VAlBi in P3_112, #151 / TPSS / density of states within about 0.4 eV of the Fermi energy 0.545 states/eV per atom / spin polarization near the Fermi level 7.35 % / max. atomic spin moment ms 0.944 Bohr magnetons
TiMoSi4 in F222, #22 / r²SCAN / density of states within about 0.4 eV of the Fermi energy 0.335 states/eV per atom
NbSi2 in P3_212, #153, neutral Nb vacancy (VNb), 27-atom supercell / r²SCAN (remark: doubtful: the average over energy may be far from the value at the Fermi level itself, and can even change the other way) / density of states within about 0.4 eV of the Fermi energy 0.307 states/eV per atom
LaAgSb2 in P4/nmm, #129 / vdW-DF2 (remark: doubtful) / density of states within about 0.4 eV of the Fermi energy 0.270 states/eV per atom
orthorhombic SrCuO2 / GGA-PBEsol / density of states within about 0.4 eV of the Fermi energy 0.172 states/eV per atom
YAl2 in Fd-3m, Lu substituting for Y, 1 in 8 / r²SCAN (remark: doubtful) / density of states within about 0.4 eV of the Fermi energy 0.452 states/eV per atom
RhCo2Ni in Pmm2, Ru substituting for Co (next to 6 Co, 2 Ni and 4 Rh), 12.5% Ru / GGA-PBE / density of states within about 0.4 eV of the Fermi energy 1.221 states/eV per atom / spin polarization near the Fermi level -29.33 % / total magnetization of the cell 18.25 Bohr magnetons / max. atomic spin moment ms 1.886 Bohr magnetons
YNi5 in P6/mmm, #191, Sr substitutional on Y (SrY), 1-in-6 replacement / LDA / density of states within about 0.4 eV of the Fermi energy 1.324 states/eV per atom / spin polarization near the Fermi level -7.98 % / max. atomic spin moment ms 0.111 Bohr magnetons
MAX-phase Mo2GaC, +1.2% biaxial strain in the (0001) plane, indexed on the ordered cell / LDA (VWN) / density of states within about 0.4 eV of the Fermi energy 0.584 states/eV per atom
VSe2, Br substitutional on Se (Br_Se) in a sheet, 12.5% Br-doped / WC / density of states within about 0.4 eV of the Fermi energy 0.566 states/eV per atom / spin polarization near the Fermi level -13.75 % / total magnetization of the cell 3.003 Bohr magnetons / max. atomic spin moment ms 1.044 Bohr magnetons
LaIrIn5 in P4/mmm / GGA-PBEsol / density of states within about 0.4 eV of the Fermi energy 0.369 states/eV per atom
Ti2CTe2 in I4/mmm, #139, As substitutional on Te (AsTe), 1-in-10 replacement / rVV10 / density of states within about 0.4 eV of the Fermi energy 0.672 states/eV per atom